When monoclinic BiSbS3 (C2/m, No. 12) is calculated with PBE+D3(BJ), the lattice constant a is 14.22 Å, the lattice constant b is 3.854 Å, the lattice constant c is 8.917 Å, the density is 5.822 g/cm³, the mean distance to the nearest neighbour is 2.573 Å and the β of the conventional cell is 94.83 °.